{"formula": "rutile MgF2", "sg": "No. 136", "xc": "GGA-PBEsol", "effective mass of electrons [m_0]": 0.53}
{"formula": "TaAsI", "sg": "No. 187", "case": "on the lattice of TaPI", "xc": "r2SCAN+D3(BJ)", "D(E) averaged from about 0.4 eV below to about 0.4 eV above EF [states/eV per atom]": 0.656}
{"formula": "TiPdNi2Si4", "sg": "No. 6", "case": "+3.6% shear strain between [001] and [010]", "xc": "GGA-PBEsol", "D(E) averaged from about 0.2 eV below to about 0.2 eV above EF [states/eV per atom]": 0.572, "strain energy per atom [meV per atom]": 2.614, "shear stress τ [GPa]": 1.665}
{"formula": "KCO2", "sg": "No. 55", "case": "+3% shear strain between [010] and [001]", "xc": "HSE", "calculated minimum direct energy gap [eV]": 4.478}